Simulation summary

Task: estimate the PBEsol result for orthorhombic ordered Ga₀.₄Al₀.₆P₀.₂As₀.₈ in Imm2, orthorhombic (remark: doubtful: it relaxed to a cell whose proportions differ from the given one's by over 8%).
Answer: mean electron mass 0.13 m_e

Task: estimate the HSE06 result for a neutral vacancy on the indium sublattice (V(In)) in cubic Zr₃InC in Pm3̄m, cubic (40 atoms/cell).
Answer: density of states within about 0.4 eV of the Fermi level 0.433 states/eV per atom

Task: estimate the N12 result for tetragonal TaAg₂Cu in P4/mmm, tetragonal.
Answer: density of states within about 0.4 eV of the Fermi level 0.534 states/eV per atom

Q: What does rMS-RPBEl give for a bismuth-on-tellurium substitution (Bi(Te)) in trigonal Hf₃S₃Se₂Te in P3m1, trigonal (site fraction 1/4)?
A: The density of states within about 0.4 eV of the Fermi level is 0.205 states/eV per atom.

Task: estimate the r2SCAN+D3(BJ)-ATM result for the (101) facet of tetragonal Ca₄AuZn in P4/mmm, tetragonal (slab thickness = 10.5 Å).
Answer: work function 2.7 eV

Task: estimate the mBEEF result for neutral antisite calcium on the iodine sublattice (Ca(I)) in rhombohedral KCa₂O₆I in R3, rhombohedral (40-atom simulation cell, with respect to the elemental phases) (remark: doubtful: it includes the strain energy of another functional's geometry).
Answer: defect formation energy 3.1 eV

Task: estimate the PET-OMat-S (machine-learned potential) result for Pd5Zn4Al in P4/mmm (remark: without LO-TO splitting).
Answer: top optical phonon 275 cm-1

Task: estimate the HSE12 result for Ga substituting for Zn (11-fold site) in Ir2AuZn4 in Cmmm (1 in 16).
Answer: density of states within about 0.4 eV of the Fermi level 0.187 states/eV per atom

Q: What does r2SCAN give for a vanadium-on-tin substitution in tetragonal Cd₂SnSe₄ in I4̄, tetragonal (site fraction 1/5)?
A: The lattice constant a is 5.846 Å, the lattice constant c is 11.77 Å, the mean distance from the doped site to its 4 nearest neighbours is 2.352 Å and the change in volume per atom is -1.041 %.

Q: What does r2SCAN+SOC give for the (100) surface of YTe2 in P4/nmm (15.3 Å film)?
A: The work function is 5.0 eV.

Q: What does SevenNet-0 (machine-learned potential) give for rhombohedral MgLu₂Ni₉ in R3m, rhombohedral?
A: The shear modulus (Hill average) is 52.81 GPa, the Young's modulus (Hill average) is 141.1 GPa, the elastic constant C11 is 219.0 GPa, the elastic constant C12 is 110.6 GPa, the elastic constant C13 is 97.54 GPa and the elastic constant C33 is 239.1 GPa.

Q: What does SevenNet-0 (machine-learned potential) give for Au substituting for Cu in Zr5CuSb3 in P63/mcm (1 in 4)?
A: The substitution energy is -0.1 eV.

Q: What does r2SCAN give for the (110) surface of Ni3Sn2Sb in Cmcm (5.9 Å film)?
A: The surface energy is 1.3 J/m2.

Task: estimate the r2SCAN+SOC result for CaAu2AgZn2 in P-3m1.
Answer: density of states within about 0.2 eV of the Fermi level 0.332 states/eV per atom

Task: estimate the WC result for a neutral vacancy on the rubidium sublattice (V(Rb)) in tetragonal Rb₂CrH₅ in P4/mmm, tetragonal (32-atom simulation cell, with respect to the elemental phases) (remark: not the ground state; doubtful: it includes the strain energy of another functional's geometry).
Answer: defect formation energy 3.1 eV

Q: What does PET-OMat-S (machine-learned potential) give for a neutral Rh vacancy in FeRhNi2 in P4/mmm (32-atom cell, from the pure elements)?
A: The defect formation energy is 1.7 eV.

Task: estimate the LDA (VWN) result for a zinc-on-niobium substitution (Zn(Nb)) in Cu3Au-type NbIr₃ (site fraction 1/8).
Answer: density of states within about 0.4 eV of the Fermi level 0.555 states/eV per atom

Q: What does HSE06 give for a neutral vacancy on the silicon sublattice (V(Si)) (site 3 of 5) in monoclinic ordered Sn₀.₂₅Si₁.₂₅Ge₀.₅C in Pm, monoclinic (24 atoms/cell)?
A: The density of states within about 0.4 eV of the Fermi level is 0.109 states/eV per atom.

Measurements on RuO2 (P42/mnm) find a formation enthalpy of -72.8 kcal/mol (298 K).
Task: estimate the HSE06 result for monoclinic RuO₂ in C2/m, monoclinic (remark: doubtful: it includes the strain energy of another functional's geometry).
Answer: energy of formation -0.9 eV/atom

Q: What does HSEsol give for the (001) surface of Sr2Sn in Pnma (10.0 Å film)?
A: The calculated band gap is 0.5 eV.

Task: estimate the r2SCAN+rVV10 result for orthorhombic BaNiO₂ in Cmcm, orthorhombic.
Answer: energy of formation -2.1 eV/atom

Task: estimate the PBEsol+U result for the (001) facet of tetragonal ErAgTe₂ in P4̄2₁m, tetragonal (slab thickness = 9.4 Å).
Answer: electron affinity 5.0 eV

Q: What does PBEsol give for rhombohedral BeCd₄SSe₄ in R3m, rhombohedral?
A: The mean electron mass is 0.09 m_e.

Task: estimate the HSE06 result for a neutral Ag-on-Al antisite in Ag2Zn5Al in I4/mmm (32-atom cell, from the pure elements) (remark: doubtful: it includes the strain energy of another functional's geometry).
Answer: defect formation energy -0.5 eV

Q: What does r2SCAN+SOC give for a silicon-on-indium substitution (Si(In)) in monoclinic Sc₃In₂AlN₆ in P2/m, monoclinic (site fraction 1/4)?
A: The substitution energy is -0.4 eV.

Q: What does LDA give for WCoNi2 in I4/mmm?
A: The density of states within about 0.2 eV of the Fermi level is 0.762 states/eV per atom and the mean Fermi velocity is 2.771 10⁵ m/s.

Task: estimate the EAM (force field) result for the (100) facet of tetragonal Ta₂Mo in P4/nmm, tetragonal (slab thickness = 8.0 Å).
Answer: surface energy 2.4 J/m2

Task: estimate the r2SCAN result for orthorhombic ScNbO₄ in Cmcm, orthorhombic.
Answer: energy of formation -3.3 eV/atom

Q: What does PBEsol give for the (10-10) surface of Pd2Ag7 in P-31m (4.3 Å film)?
A: The surface energy is 1.4 J/m2.

Q: What does rVV10+SOC give for the (110) surface of CoPt2Ni in P4/mmm (3.8 Å film)?
A: The work function is 5.5 eV.

Task: estimate the PBEsol result for the (101̄0) facet of rhombohedral In₃Se in R3̄m, rhombohedral (slab thickness = 5.7 Å).
Answer: density of states within about 0.2 eV of the Fermi level 0.435 states/eV per atom

Q: What does r2SCAN give for the (110) surface of VRh4Pt4 in I4/mmm (17.3 Å film)?
A: The density of states within about 0.2 eV of the Fermi level is 0.870 states/eV per atom.